First-principles data

orthorhombic ScRhAs (scandium rhodium arsenide) (Pnma) / r2SCAN / formation energy -1.22 eV/atom
CaCo2Si2 (I4/mmm), (100) surface, 5.8 Å film / PBEsol / density of states within about 0.2 eV of the Fermi level 0.814 states/eV per atom
monoclinic InGa3N2Sb2(010) (Cm), 5.7 Å film / r2SCAN / surface energy 0.46 J/m2
V2Ta3Nb2C7 (R3m), O substituting for C (site 3 of 7), 14.3% O / TM / density of states within about 0.4 eV of the Fermi level 0.476 states/eV per atom
Si3CGe2 (Cm), neutral C vacancy, 36-atom cell / r2SCAN / density of states within about 0.4 eV of the Fermi level 0.127 states/eV per atom
hexagonal V2NAs (P63/mmc) / PBEsol+DMFT / largest lasting moment of a d shell in the paramagnet 0.342 μB / largest instantaneous moment of a d shell 1.848 μB
MnP-type vanadium monosulfide(110), 4.1 Å film / vdW-DF-cx / density of states within about 0.2 eV of the Fermi level 0.596 states/eV per atom
LiAuH2 (R-3m), (11-20) surface, 11.0 Å film / HSE06 / distance between the film's outermost nuclei 9.884 Å / shortest distance between two atoms 1.644 Å
Zr4Ta2NbVGe4 (C2/m) / LDA (remark: doubtful: it includes the strain energy of another functional's geometry) / energy of mixing from Zr2TaNbGe2 and Zr2TaVGe2 in the Immm structure 8.570 meV/atom
trigonal YbZn2As2 (ytterbium zinc arsenide) (P-3m1) / PBEsol / density of states within about 0.2 eV of the Fermi level 1.129 states/eV per atom
HP-clinoenstatite magnesium metasilicate, Bi replacing Si, 1 in 8 / DD-RSH-CAM (remark: doubtful) / calculated widest gap near the Fermi level 3.950 eV [lab value: undoped MgSiO3 (enstatite, Pbca): band gap 8.8 eV (300 K, normal-incidence specular reflectance)]
orthorhombic tellurium(010) (P212121), 12.7 Å film / HSE06 / electron affinity 4.13 eV [lab value: Te (P3121): electron affinity 4.6 eV]
orthorhombic Mg2InCuAl3Ge2 (Amm2) / MS-PBEl / volume 18.2 Å³/atom
trigonal NaAgMnTe2 (sodium silver manganese telluride) (P3m1), Bi replacing Te (next to 1 Ag and 3 Mn), 1 in 12 / HSE06 (remark: not the ground state) / calculated widest gap near the Fermi level 1.092 eV / calculated gap between filled and empty levels 0.000 eV / net spin moment of the cell 29 μB / largest spin moment on one atom 4.497 μB
tetragonal intermetallic ThZn4 (I4/mmm) / HSEsol / calculated band gap 0.00 eV
monoclinic Sc3Hf2N4 (scandium hafnium nitride) (C2/m) / vdW-DF2 (remark: doubtful: it includes the strain energy of another functional's geometry) / formation energy -1.68 eV/atom
rhombohedral BaLaTe2 (barium lanthanum telluride) (R-3m) / MACE-MPA-0 (machine-learned potential) / shear modulus (Hill average) 22.90 GPa / Young's modulus (Hill average) 58.13 GPa / elastic constant C11 71.51 GPa / elastic constant C12 21.72 GPa / elastic constant C13 33.59 GPa / elastic constant C33 57.45 GPa
orthorhombic Cd3HgSSe3 (Amm2) / Stillinger-Weber (force field) / bulk modulus 56 GPa
rhombohedral KNa2Cu3P2 (potassium sodium copper phosphide) (R-3m), Ag replacing Cu, 1 in 12 / MACE-MPA-0 (machine-learned potential) / substitution energy 0.18 eV
tetragonal BiSbOS2 (P4/nmm), P replacing S (1-fold site), 12.5% P / DD-r2SCANH (remark: doubtful) / calculated gap between filled and empty levels 0.000 eV / net spin moment of the cell 0.500 μB / largest spin moment on one atom 0.120 μB
HfNbSn (I4/mmm), (100) surface, 6.0 Å film / r2SCAN+SOC / work function 4.33 eV
Co2PtSi2 (cobalt platinum silicide), (100) surface slab, about 13 Å thick (on the ordered crystal's own axes) / HISS / density of states within about 0.2 eV of the Fermi level 0.372 states/eV per atom
cubic magnesium hexafluorozirconate, vanadium replacing Zr, 1 in 4 / M05-2X / net spin moment of the cell 1 μB / largest spin moment on one atom 1.031 μB
trigonal intermetallic V2Mo3Cr4(10-10) (P-3m1), 14.5 Å film / r2SCAN+rVV10 / surface energy 3.71 J/m2